Calculated properties

Within ωB97M-V/SMD//B3LYP-D4 with no outer waters, the [Co(C7H3NO4)(H2O)3] species in an aqueous medium (distorted octahedral, quartet, ligand bound by 2 carboxyl O and 1 ring N; ligand, in any protonation state: dipicolinate) is found to have an IAO net charge q(Co) of 1.41 e, an intrinsic atomic orbital charge on the dipicolinate ligand of -1.66 e, a mean q_IAO per H₂O ligand of 0.08 e, a highest IAO charge on any H atom of 0.437 e and an electron spin population at the cobalt centre of 2.77.
the [Co(C4H3O6)(H2O)3] species in an aqueous medium (octahedral, singlet, ligand bound by 1 alcohol O and 2 carboxyl O, protonated at alcohol O; ligand, in any protonation state: L-tartrate) was studied in ωB97M-V/SMD//B3LYP-D4 with no outer waters, where its IAO net charge q(Co) equals 1.44 e, its IAO-based charge of coordinated L-(+)-tartrate equals -1.95 e, its mean q_IAO per H₂O ligand equals 0.17 e and its highest IAO charge on any H atom equals 0.444 e.